DFT results

Formula	Space group	Case	Method	Remark	Result
Co4Pt6Ni2Cu3Au	P1	-	DFT-r2SCAN	doubtful: it includes the strain energy of another functional's geometry	formation energy per atom -0.1 eV/atom
ordered Al0.75In0.25Se	Cm, #8	-	rev-vdW-DF2	doubtful	electron band mass 0.47 m_0
NaAlP2Se6	-	Al(Na)× center in a sheet, 40-atom simulation cell	DFT-r2SCAN	-	ionization potential 4.3 eV
Ag4Cu3	R-3m, #166	-	r2SCAN+SOC	-	DOS within ~0.4 eV of EF 0.270 states/eV per atom